Calculated properties

| formula | symmetry | method | result |
|---|---|---|---|
| CaIn<sub>2</sub> | Imma | r2SCAN meta-GGA | minimum In–In interatomic distance 2.88 Å; nearest-neighbour bond length d(Ca–In) 3.38 Å |
| NaGa(NH2)4 | P21/c | r2SCAN+rVV10 | Pugh ratio (K/G) 2.29; longitudinal speed of sound 3.18 km s⁻¹; transverse speed of sound 1.67 km s⁻¹; mean acoustic wave velocity 1.87 km s⁻¹; θ<sub>D</sub> 262 K; minimum lattice contribution to the thermal conductivity 0.81 W/m·K |
| LaCuAu3 | Cmcm | r2SCAN meta-GGA | abs. cross section per particle volume (small sphere in water, 400–700 nm) 22 μm²/μm³; abs. cross section per particle volume (small sphere in water, 700–1350 nm) 5.5 μm²/μm³ |
| NaYSiS<sub>4</sub> | P2<sub>1</sub> | r2SCAN meta-GGA | volume 22.6 Å³/atom |
| BaRhIrSi<sub>2</sub> | I-4m2 | r2SCAN meta-GGA | nearest-neighbour bond length d(Ir–Si) 2.36 Å; nearest-neighbour bond length d(Rh–Si) 2.36 Å; nearest-neighbour bond length d(Ba–Si) 3.46 Å |
| KMgAsSe<sub>3</sub> | P2<sub>1</sub>/m | r2SCAN+rVV10 | nearest-neighbour bond length d(As–Se) 2.40 Å; nearest-neighbour bond length d(Mg–Se) 2.54 Å; nearest-neighbour bond length d(K–Se) 3.31 Å |
| Ba<sub>3</sub>In<sub>2</sub>As<sub>4</sub> | Pnnm | HSE06 hybrid DFT | computed minimum vertical gap between the valence and conduction bands 0.72 eV; computed electronic band gap E<sub>g</sub> with SOC included 0.68 eV |
| Ti2W | P21/m | r2SCAN meta-GGA | nearest-neighbour bond length d(Ti–W) 2.62 Å; minimum Ti–Ti interatomic distance 2.66 Å; minimum W–W interatomic distance 2.67 Å |